## tetragonal BeCd3S4 (I-42m)
r²SCAN results
hole polaron mass: 1.0 m_e

## orthorhombic AlCa2S5Sc (Cmc21)
r²SCAN results
hole polaron mass: 2.7 m_e

## orthorhombic O7SbY3 (Cmcm)
r²SCAN results
hole polaron mass: 5.7 m_e

## CdZn3Se4 (Amm2)
r2SCAN+rVV10 and r2SCAN results
hole polaron mass: 0.56 m_e

## monoclinic O12Rh2Se4Sr (P2/m)
r²SCAN results
hole polaron mass: 9.1 m_e

## tetragonal Ag3CuIn4Te8 (P-4)
r2SCAN+rVV10 and r2SCAN results
hole polaron mass: 0.46 m_e

## Cu2CdGeS4 (I-42m)
r²SCAN results
hole polaron mass: 1.0 m_e

## CaBiBS4 (C2/m)
r2SCAN+rVV10 and r2SCAN results
hole polaron mass: 1.6 m_e

## rhombohedral CdIn4P4S (R3m)
r2SCAN+rVV10 and r2SCAN results
hole polaron mass: 0.75 m_e

## monoclinic ordered ZnSiSb0.5As1.5 (C2)
r²SCAN results
hole polaron mass: 0.26 m_e

## tetragonal ordered CuGa0.5Al0.5S2 (I-4)
r²SCAN results
hole polaron mass: 1.2 m_e

## monoclinic CuPS3 (C2/m)
r²SCAN results
hole polaron mass: 1.9 m_e

## alpha-O2Sb
r²SCAN results
hole polaron mass: 8.8 m_e

## hexagonal AgO2Sc (P63/mmc)
r²SCAN results
hole polaron mass: 3.8 m_e

## tetragonal HfO4Sn (I-4m2)
r²SCAN results
hole polaron mass: 9.7 m_e

## monoclinic Ca2O8W3 (Cm)
r2SCAN+U results
hole polaron mass: 7.6 m_e